{"formula": "Ga2Al2P3Sb", "sg": "R3m", "case": "+6.75% shear strain between [0001] and [1-100]", "xc": "GW (G0W0@HSE06)", "calculated band gap [eV]": 1.15}
{"formula": "W3NbC2N2", "sg": "Pmm2", "xc": "LDA (VWN)", "density of states within about 0.2 eV of the Fermi level [states/eV per atom]": 0.259}